Simulation summary

Calculations on Mo self-diffusion along the Σ3 (110) twist grain boundary in bcc Mo with GGA-PBEsol (remark: the same calculation in r2SCAN missed its lab check) yield a diffusion activation energy along [1-12], including any defect formation of 3.71 eV, a diffusion activation energy along [1-1-1], including any defect formation of 3.57 eV and an activation energy difference relative to bulk diffusion, along the easiest direction of -0.65 eV. With RPBE, we obtain for Ni diffusion along the Σ9 (221)[1-10] STGB in fcc Cu (remark: the same calculation in r2SCAN missed its lab check) a diffusion activation energy along [1-10], including any defect formation of 0.99 eV, a diffusion activation energy along [11-4], including any defect formation of 0.99 eV, an activation energy difference relative to bulk diffusion, along the easiest direction of -0.98 eV and a Qgb − Qv + E_seg (minimum over directions, E_seg < 0 for segregation) of -0.99 eV.